Computed values

r2SCAN, with a core hole predicts that Lu2VMnC3 (space group Cm) (element: C) has a mean C 1s binding energy with a core hole of 281.73 eV and a range of the C 1s binding energies over the sites of 0.51 eV.